Computed values

Task: estimate the VASP (PBEsol, Makov-Payne) result for threefold vacancy beside Mg in HfO2 at Δμ(O) = −2 eV.
Answer: thermodynamic trap depth for the first electron 0.669 eV, defect correlation energy U 0.572 eV and binding energy E<sub>bind</sub> 1.79 eV

Q: What does VASP (PBEsol, Makov-Payne) give for fourfold vacancy beside Sn and Al in Y2O3 at Δμ(O) = −4 eV?
A: The thermodynamic trap depth for the first electron is 2.52 eV and the defect correlation energy U is -0.266 eV.

Q: What does VASP (PBEsol, Makov-Payne) give for threefold vacancy beside Ge in ZrO2 at Δμ(O) = −3 eV?
A: The thermodynamic trap depth for the first electron is 1.48 eV, the ionic relaxation energy for the first excess electron is 1.27 eV, the optical trap depth of the first electron is 2.75 eV and the binding energy E<sub>bind</sub> is 0.510 eV.